Simulation summary

## ScBH in R-3m, #166
GGA-PBE results
modulus of rigidity (G): 122 GPa
Young modulus: 285 GPa

## BaIr2Se4 in P21/m
r²SCAN results
modulus of rigidity (G): 28 GPa
Young modulus: 72 GPa

## NbGaSb in P4/nmm
r²SCAN results
modulus of rigidity (G): 84 GPa
Young modulus: 207 GPa

## HfAl2 in P6/mmm, #191
r²SCAN results
modulus of rigidity (G): 75 GPa
Young modulus: 187 GPa

## LaRuRhAs2 in I-4m2, #119
r²SCAN results
modulus of rigidity (G): 41 GPa
Young modulus: 111 GPa

## CaCO3 in P2_12_12_1, #19
r²SCAN results
modulus of rigidity (G): 33 GPa
Young modulus: 85 GPa
lab value: CaCO3 (calcite, R-3c): shear modulus 32 GPa, Young's modulus 84.3 GPa

## ScMoC2 in P6_3/mmc, #194
r²SCAN results
modulus of rigidity (G): 88 GPa
Young modulus: 238 GPa

## LuCd2Al in Fm-3m, #225
r²SCAN results
modulus of rigidity (G): 18 GPa
Young modulus: 50 GPa

## FeAsO4 in P2_1/c, #14
r²SCAN+U results
modulus of rigidity (G): 24 GPa
Young modulus: 60 GPa

## wolframite-type MnMoO4
r²SCAN+U results
modulus of rigidity (G): 38 GPa
Young modulus: 105 GPa

## HgTi2N2Cl4 in Pc
r²SCAN+rVV10 results
modulus of rigidity (G): 16 GPa
Young modulus: 41 GPa

## NaHF2 in R-3m
GGA-PBE results
modulus of rigidity (G): 11.1 GPa
Young modulus: 30 GPa